First-principles data

orthorhombic LaPd4As2 [Cmmm] was studied in r2SCAN, where its ε″ (interband, 3 eV) equals 11 and its ε″ (interband, 5 eV) equals 7.0. Within r2SCAN, CoPt3 [Pmmm] is found to have an ε″ (interband, 0.5 eV) of 95, an ε″ (interband, 0.75 eV) of 80, an ε″ (interband, 1 eV) of 64, an ε″ (interband, 1.25 eV) of 49, an ε″ (interband, 1.5 eV) of 39 and an ε″ (interband, 2 eV) of 27. orthorhombic Ta3GeC [Cmcm] was studied in r2SCAN, where its ε″ (interband, 3 eV) equals 16 and its ε″ (interband, 5 eV) equals 12. Within r2SCAN, orthorhombic TiPd4Zn3 [Pmma] is found to have an ε″ (interband, 3 eV) of 15 and an ε″ (interband, 5 eV) of 6.6.